With DFT (PBEsol), we obtain for the (100) face of Hf2Ir in I4/mmm (8.1 Å film) a density of states within about 0.2 eV of the Fermi level of 1.065 states/eV per atom.

Calculations on the (001) surface of MnB in Cmcm (17.6 Å film) with DFT (r2SCAN) yield a density of states within about 0.2 eV of the Fermi level of 0.344 states/eV per atom, a spin polarisation near the Fermi level of 3.46 % and a largest spin moment on one atom of 3.112 μB.

Calculations on the (101) face of FeSn4 in P4/mcc (4.2 Å film) with DFT (PBEsol) yield a surface energy of 0.66 J/m².

With DFT (PBEsol), we obtain for the point defect Cr_Fe (site 1 of 3) in Fe6Pt3PdNi2 in P4/mmm (4.17% Cr) (remark: doubtful) a lattice constant a of 2.636 Å, a lattice constant c of 21.73 Å, a mean distance from the doped site to its 12 nearest neighbours of 2.587 Å and a change in volume per atom of 0.079 %.

Calculations on the (11-20) face of BeZn3Se4 in R3m (5.8 Å film) with HISS yield a calculated band gap of 3.32 eV.

With DFT (PBEsol), we obtain for the point defect H_i[0] in IrPt7 in Fm-3m (32-atom cell) a density of states within about 0.4 eV of the Fermi level of 1.415 states/eV per atom.

With DFT (r2SCAN), we obtain for the point defect V_Ir[0] (next to 12 Ir) in Ir3Rh in P4/mmm (32-atom cell, Ir-rich) a formation energy of 1.69 eV.

Measurements on undoped CaTiO3 (perovskite, Pnma) find a band gap of 3.5 eV (approximate). Calculations on the point defect V_O[0] (4-fold site) in CaTiO3 in Imma (40-atom cell) with DD-r2SCANH (remark: doubtful: the moment doesn't fit the electron count, so bands are partly filled on this k-mesh) yield a calculated widest gap near the Fermi level of 2.467 eV, a calculated gap between filled and empty levels of 0.000 eV, a net spin moment of the cell of 1.5 μB and a largest spin moment on one atom of 0.210 μB.